Calculated properties

(001)Si/SiO2 structure at 1.5% equibiaxial compressive strain, Si atom (bonded to 1 O at 1.66 Å and 3 Si at 2.28 to 2.54 Å; 1.3 Å from the defect's centre; 0.9 Å into the Si from the interface) at an O vacancy (charge 0; 0.4 Å into the Si from the interface) in a stack by HSE06 ΔSCF (remark: atoms' shifts narrowly missed their lab check; one small model of the interface; the frozen core made Si's shifts 12% too large in test molecules) -> defect-induced shift in the Si 2p binding energy of the same atom -0.51 eV
diamond cubic Si in Fd-3m, B on Si's site next to Ge on Si's site, charge -1, atom: Si with 1 B at 2.07 Å and 3 Si at 2.38 to 2.39 Å, 2.1 Å from the defect by HSE06 ΔSCF on r²SCAN geometries (remark: such values missed their lab check; one k-point can split like atoms by about 0.3 eV; the frozen core may make Si's shifts 10 to 20% too large) -> ΔBE(Si 2p) vs. defect-free bulk -0.33 eV
SiO2 layer on the 4H-SiC(1-100) surface, Si atom (bonded to 1 H at 1.47 Å and 3 C at 1.86 to 1.89 Å; 0.4 Å into the 4H-SiC from the interface) in a stack by r²SCAN ΔSCF on HSE06 geometries (remark: atoms' shifts narrowly missed their lab check; one small model of the interface; the frozen core made Si's shifts 12% too large in test molecules) -> core-level shift (CLS) of Si 2p from its mean binding energy at interior sites of the 4H-SiC -0.29 eV